Computed values

According to r²SCAN ΔSCF on r²SCAN+rVV10 geometries, a surface Hf atom (bonded to 6 O, and to O of the adsorbate; 1.8 Å below the adsorbate-free surface's top heavy atom) beside the adsorbed product of the step (O)2Hf(C5H5)(NMe2)* + H2O → (O)2Hf(C5H5)(OH)* + HNMe2 (earlier: HfCp(NMe2)3 binds at O-H and loses NMe2 as HNMe2, then the grafted group loses NMe2 as HNMe2 to another O-H) on HfO2(-111) (monoclinic, hydroxylated, 2.3 terminal OH nm⁻² + 2.3 bridging OH nm⁻²) (adsorbate coverage of 0.76 per nm²) (remark: its lab check passed, but had no case like this; the product may have lower forms; less sure for a transition metal in a compound) has a binding energy offset of the hafnium 4f7/2 photoemission peak from the substrate's own peak of 0.10 eV, an initial-state contribution to the substrate-referenced hafnium 4f7/2 binding-energy shift of 0.03 eV and a final-state term of ΔEB(Hf 4f7/2) relative to the substrate peak of 0.07 eV.
At the HSE06 ΔSCF on r²SCAN+rVV10 geometries level, a Hf atom (in CH4Cl2HfN; bonded to N and 2 Cl, and to 2 O of the surface) of the adsorbed product of the step O-HfCl3* + MeNH2 → O-HfCl2(NHMe)* + HCl (earlier: HfCl4 binds at O-H and loses Cl as HCl) on hydroxylated α-cristobalite SiO2(101) (single silanols, 4.9 OH/nm²) (adsorbate coverage of 0.61 per nm²) (remark: not checked against measurements; the product may have lower forms; less sure for a transition metal in a compound) shows a Hf 4f7/2 XPS peak shift in binding energy, referenced to Hf with 4 bonded Cl neighbours in HfCl4 vapour of -1.41 eV.
According to HSE06 ΔSCF on r²SCAN+rVV10 geometries, a Hf atom (in C6H18HfN3; bonded to 3 N, and to 3 O of the surface) of the adsorbed product of the step Hf(NMe2)4 → Hf(NMe2)3* + NMe2* on clean (110) face of TiO2 in the rutile structure (adsorbate coverage of 0.87 per nm²) (remark: not checked against measurements; the product may have lower forms; less sure for a transition metal in a compound) has a Hf 4f7/2 BE shift vs. Hf coordinated by 4 N in a free TDMAH molecule of 1.47 eV.
At the PBEsol ΔSCF on r²SCAN+rVV10 geometries level, a Hf atom (bonded to 4 O, and to O of the surface) of intact adsorbed Hf(OiPr)4 on hydroxylated α-Al2O3(0001), with 15.3 bridging OH per nm² (coverage 0.73 per nm²) (remark: not checked against measurements; less sure for a transition metal in a compound) shows a core-level Hf 4f7/2 binding-energy shift (relative to Hf bonded to 4 O in gaseous Hf(OiPr)4) of -0.49 eV.
At the PBEsol ΔSCF on r²SCAN+rVV10 geometries level, a Hf atom (bonded to 4 N, and to 2 Ru of the surface) of intact adsorbed Hf(NMe2)4 on Ru(0001) surface with a monolayer of hydrogen adsorbed at fcc hollow sites (adsorbate coverage of 0.99 per nm²) (remark: not checked against measurements; partly dissociated, with a bond stretched by over 18%; a bond of the surface opens; less sure for a transition metal in a compound) shows a core-level Hf 4f7/2 binding-energy shift (relative to Hf bonded to 4 N in gaseous Hf(NMe2)4, after adding the adsorbate-free surface's work function) of 0.31 eV.
At the PBEsol ΔSCF on r²SCAN+rVV10 geometries level, a Hf atom (bonded to 4 Cl, and to O of the surface) of intact adsorbed HfCl4 on Si3N4(0001) (β phase, OH: 6.0 nm⁻², NH: 6.0 nm⁻²) (adsorbate coverage of 0.67 per nm²) (remark: not checked against measurements; the surface is metastable, as it has a lower form; a bond of the surface opens; less sure for a transition metal in a compound) shows a Hf 4f7/2 XPS peak shift in binding energy, referenced to Hf with 4 bonded Cl neighbours in HfCl4 vapour of -1.40 eV.